Crystal & Space group & System & Method & Remark & Debye temperature Θ$_D$ from the average sound velocity [K] & experimental value \\
\hline
Ba$_2$Ru$_4$As$_3$P & Amm2 & - & PBEsol & - & 303.6 & - \\
Ta$_2$Nb$_7$ & C2/m & at 2 GPa & PBEsol & - & 252.6 & - \\
CaRhO$_6$Br & P312 & - & HSE06 & - & 509.4 & - \\
TiCo$_3$ & Pm$\bar{3}$m & using the ZrCo$_3$ cell parameters & r2SCAN & doubtful & 364.3 & - \\
bismuth tantalate (BiTaO$_4$) & I4$_1$/amd & - & PBEsol & - & 277.1 & - \\
NbRh2Co & Ama2 & - & r2SCAN & - & 481.2 & - \\
CaOF & C2/m & - & PBEsol & - & 519.9 & - \\
AlB2-type tungsten diboride & P6/mmm & - & r2SCAN & - & 571.1 & - \\
Lu$_2$Si$_2$S$_7$ & C2/m & - & PBEsol & - & 292.3 & - \\
Ta$_2$Cr & I4/mmm & - & LDA & - & 265.7 & - \\
ZrCdAl$_2$ & P4/mmm & using the ZrGaAl$_2$ cell parameters & HSEsol+SOC & - & 495.9 & - \\
Cs$_5$AgAs$_2$ & R$\bar{3}$m & - & PBEsol & - & 110.9 & - \\
AgNaTa$_2$O$_6$ & Amm2 & - & PBEsol & - & 504.9 & - \\
PbLaFeSnO6 & Pc & - & PBEsol & not the ground state & 402.2 & - \\
tantalum digermanide (TaGe$_2$) & Pnma & using the MoGe$_2$ cell parameters & PBEsol & - & 412.3 & - \\
titanium dioxide (TiO$_2$) & Fd$\bar{3}$m & - & BEEF-vdW & - & 354.8 & TiO2 (rutile, P42/mnm): Debye temperature 726 K \\